DFT (PBEsol) predicts that Na3TaSe4 (space group I-42m) has an elastic constant C13 of 17.49 GPa, an elastic constant C33 of 24.05 GPa, an elastic constant C44 of 3.60 GPa, a Poisson's ratio (Hill average) of 0.413, a longitudinal speed of sound in a polycrystal of 2.615 km/s and a transverse speed of sound in a polycrystal of 1.006 km/s.

DFT (r2SCAN) gives V5Ni (space group P2/m, monoclinic) a density of states within about 0.2 eV of the Fermi level of 1.185 states/eV per atom.

MACE-MPA-0 (machine-learned potential) gives MgTiAu2Si2 (space group P-6m2) a bulk modulus of 100 GPa.

rSCAN predicts that MoV2N (space group P4/nmm, tetragonal) has a density of states within about 0.2 eV of the Fermi level of 0.621 states/eV per atom.

PET-OMat-S (machine-learned potential) gives Co4PdPt3 (space group I4/mmm, tetragonal) (remark: without LO-TO splitting) a highest zone-center phonon of 238 cm⁻¹.

DFT (r2SCAN) predicts that Cr3N2 (space group R-3m, rhombohedral) (under uniaxial strain of -1.6% in the [1-100] direction) has a lattice constant c of 21.55 Å, a density of 7.069 g/cm³, a mean distance to the nearest neighbour of 1.959 Å, a shortest distance from N to its first shell of neighbours of 1.945 Å, a longest distance from N to its first shell of neighbours of 2.021 Å and a mean transverse strain of 0.358 %.

DFT (r2SCAN) predicts that CaSnS2 (space group P4/nmm, tetragonal) (initial space group P21/m) has a volume of 24.1 Å³ per atom.

hybrid DFT (HSE06) gives InGa3P4 (space group P-43m) (on the lattice of InGa3As4) a computed smallest direct gap of 1.334 eV.